First-principles data

* SnSSe on PtSe<sub>2</sub> with the S plane at the interface (S-Sn-Se upward), AbC CbA stacking, registry given bottom first, anions in caps, strained to a shared lattice constant a: optB86b-vdW (remark: not checked against measurements; rough, as the gap is nearly or fully closed; sensitive to the choice of valence shells) E − E(AbC AcB) 82.11 meV per unit cell, van der Waals gap (distance between facing atomic planes) 3.643 Å
* HfSSe on HfS<sub>2</sub> with the S plane at the interface (S-Hf-Se upward), AbC CbA stacking, registry given bottom first, anions in caps, strained to a shared lattice constant a: rev-vdW-DF2 (remark: not checked against measurements; sensitive to the choice of valence shells) E − E(AbC AcB) 59.05 meV per unit cell, van der Waals gap (distance between facing atomic planes) 3.490 Å
* monolayer CdCl<sub>2</sub> on monolayer HfSe<sub>2</sub> in antiparallel AbC BaC stacking, registry given bottom first, anions in caps, strained to a shared lattice constant a: RPA@PBEsol on r2SCAN+rVV10 geometries (remark: not checked against measurements; sensitive to the layer spacing, which this method didn't relax) E − E(AbC AcB) 6.03 meV per unit cell